DFT results

DFT-r2SCAN gives orthorhombic GeS (remark: doubtful: it includes the strain energy of another functional's geometry) a formation energy per atom of -0.28 eV/atom. In the lab, it shows a formation enthalpy of -69 kJ/mol (orthorhombic).